Calculated properties

compound  theory  remark  result
tetragonal SrCu2O2(100) grown on 4H SiC(11-20)  r²SCAN+rVV10 with HSE06 band edges  -  valence band offset ΔE_v (positive if lower in SiC) -0.831 eV; conduction band offset ΔE_c (positive if lower in SiC) -0.880 eV
P63/mmc MoSe2(0001) on P-3m1 La2O3(0001)  r²SCAN+rVV10 with HSE06 band edges  -  valence band offset ΔE_v (positive if lower in La2O3) 0.905 eV; conduction band offset ΔE_c (positive if lower in La2O3) -2.97 eV
P-3m1 HfS2(0001) on P-4m2 HgCdTe2(100) [zincblende (110)]  r²SCAN+rVV10 with HSE06 band edges  -  valence band offset ΔE_v (positive if lower in HgCdTe2) -1.52 eV; conduction band offset ΔE_c (positive if lower in HgCdTe2) -0.108 eV
I41/amd TbAsO4(100) on R-3m RbTbS2(0001)  r²SCAN+rVV10 with HSE06 band edges  4f levels left out  valence band offset ΔE_v (positive if lower in RbTbS2) -5.63 eV; conduction band offset ΔE_c (positive if lower in RbTbS2) -2.75 eV